Computed values

r²SCAN run on Ag1 Rh2 S4 (space group Fd-3m, no. 227) finished: interband part of Im ε(ω) at a photon energy of 3 eV = 15, interband part of Im ε(ω) at a photon energy of 5 eV = 6.9
r2SCAN+rVV10 run on La2OBr3 (space group C2/m) finished: electron effective mass for density of states calculations = 4.9 mₑ, effective density of states at the conduction band edge at 300 K = 2.7e+20 per cm³, energy separation to the next conduction band = 0.12 eV, hole effective mass = 14 mₑ, DOS effective mass m*_DOS (holes) = 12 mₑ, effective density of states for holes at T = 300 K = 1e+21 per cm³
r2SCAN+rVV10 run on Ba1 S5 Si2 (space group Fd-3m, no. 227) finished: modulus of rigidity (G) = 16.4 GPa, Young's modulus of elasticity = 42.6 GPa, Poisson ratio = 0.30, mass per unit volume = 2.96 g/cm³, bulk modulus = 35.6 GPa, universal anisotropic index = 0.74
r²SCAN run on Hf1 Sc3 Y1 (space group Pmma, no. 51) finished: shortest Sc–Sc distance = 2.85 Å, nearest-neighbour Y–Sc distance = 3.13 Å, nearest-neighbour Sc–Hf distance = 3.25 Å